DFT results

DD-PBE0 on HSE06 geometries gives a nickel interstitial defect in monoclinic hafnium oxide (P2$_1$/c, monoclinic) (charge -1, spin 1/2, about C1 symmetry, nucleus: Hf with 7 O at 2.06 to 2.32 Å and 1 Ni at 2.56 Å, 2.56 Å from the atom with the most spin) (remark: hardly checked against measurements for such a metal; this charge is never the stable one; the orbital term is left out, and may be large; the isotropic part lacks core polarization) a ¹⁷⁷Hf isotropic hyperfine parameter a$_{iso}$ of 17.8 MHz and a dipolar ¹⁷⁷Hf hyperfine coupling constant T (A∥ = a$_{iso}$ + 2T) of 4.07 MHz.